Simulation summary

Measurements on CdBr2 (R-3m) find a band gap of 4.47 eV.
Q: What does HSE06 give for CdCl2-type CdBr2?
A: The calculated band gap is 3.97 eV.

Task: estimate the MS2 result for a neutral Pt interstitial in Pt3In7 [Im-3m, No. 229] (supercell of 40 atoms).
Answer: density of states within about 0.4 eV of the Fermi level 0.275 states/eV per atom

Task: estimate the PBE result for a neutral Ti-site vacancy (site 1 of 2) in WTi3O8 [Cmmm, No. 65] (supercell of 24 atoms).
Answer: net spin moment of the cell 0.000 μB and largest spin moment on one atom 0.000 μB

Q: What does PBEsol give for CsAlS2 [C2/c, No. 15]?
A: The volume is 30.0 Å³/atom.

Task: estimate the LDA result for CdHg2Zn2Te5 [Cm, No. 8] (remark: doubtful: the gap is so narrow that the bands may be inverted).
Answer: hole mass (harmonic mean over directions) 0.053 m_e

Q: What does LDA give for Co substituting for B in ScBSe3 [I-4m2] (under -1.5% of biaxial strain in the (001) plane (on the ordered crystal's own axes), 1 in 5)?
A: The spin polarisation near the Fermi level is -6.23 %, the net spin moment of the cell is 3.202 μB and the largest spin moment on one atom is 2.101 μB.

Q: What does optB88-vdW give for the (010) NiCu5 surface [Cmmm, No. 65] (5.3 Å thick film)?
A: The calculated band gap is 0.00 eV.

Q: What does PBEsol give for the (001) orthorhombic Ni2Ge surface (14.6 Å thick film) (remark: doubtful: it includes the strain energy of another functional's geometry)?
A: The surface energy is 2.08 J/m2.

Task: estimate the PBE result for the (100) CsAuO surface [Cmcm, No. 63] (11.6 Å thick film).
Answer: electron affinity 1.60 eV

Task: estimate the LDA result for the (10-10) wurtzite ZnO surface (5.7 Å thick film) (remark: doubtful: it includes the strain energy of another functional's geometry).
Answer: surface energy 0.97 J/m2

Task: estimate the SCAN result for a Ge substitutional on Si in HgSiN2 [R3m, No. 160] (sublattice concentration 1/7) (remark: doubtful: it includes the strain energy of another functional's geometry).
Answer: substitution energy 1.77 eV

Q: What does PBEsol give for the (001) Pd surface [Fm-3m, No. 225] (17.4 Å thick film)?
A: The density of states within about 0.2 eV of the Fermi level is 2.164 states/eV per atom.

Q: What does PBE give for CoAgAl2 [P4/mmm, No. 123] (ε_biaxial = -2.4%, strain plane (001) in the ordered-cell basis)?
A: The density of states within about 0.4 eV of the Fermi level is 0.389 states/eV per atom, the spin polarisation near the Fermi level is 12.73 % and the largest spin moment on one atom is 0.411 μB.

Q: What does r2SCAN give for TiVO4 [Cm]?
A: The volume is 11.7 Å³/atom.

Task: estimate the optB86b-vdW result for ScCl3 [R-3, No. 148] (with +1.5% equibiaxial strain applied parallel to (0001)).
Answer: calculated widest gap near the Fermi level 3.641 eV and calculated gap between filled and empty levels 3.641 eV

Task: estimate the r2SCAN result for AlGa3N4 [P3m1] (remark: doubtful: it includes the strain energy of another functional's geometry).
Answer: energy of mixing from AlN and GaN in the P63mc structure 7.032 meV/atom

Q: What does LDA give for KRbSn2O3 [R-3m]?
A: The lattice constant a is 5.948 Å and the lattice constant c is 14.27 Å.

Task: estimate the vdW-DF-cx result for NbSn2S6 [P-3m1, No. 164].
Answer: density of states within about 0.4 eV of the Fermi level 0.240 states/eV per atom

Task: estimate the PET-OMAD-S (machine-learned potential) result for the (010) HfTaNbC3 surface [Imm2, No. 44] (9.0 Å thick film).
Answer: surface energy 1.68 J/m2

Q: What does LDA give for a neutral Cs-site vacancy in CsRb [P4/mmm, No. 123] (supercell of 32 atoms)?
A: The density of states within about 0.4 eV of the Fermi level is 0.958 states/eV per atom.

Task: estimate the EAM (force field) result for FePtNi [P3m1, No. 156].
Answer: volume 12.1 Å³/atom

Q: What does AM05 give for the (110) HfTiGe2Si2 surface [F222, No. 22] (4.4 Å thick film)?
A: The density of states within about 0.2 eV of the Fermi level is 0.598 states/eV per atom.

Q: What does PBE give for PVO4 [I-4]?
A: The shear modulus (Hill average) is 9.01 GPa, the Young's modulus (Hill average) is 23.13 GPa, the elastic constant C11 is 37.65 GPa, the elastic constant C12 is -1.92 GPa, the elastic constant C13 is 15.01 GPa and the elastic constant C33 is 32.65 GPa.

Task: estimate the HSE06@PBE result for a sheet of PbF4 [I4/mmm, No. 139] (1L nanosheet).
Answer: ionization energy 11.97 eV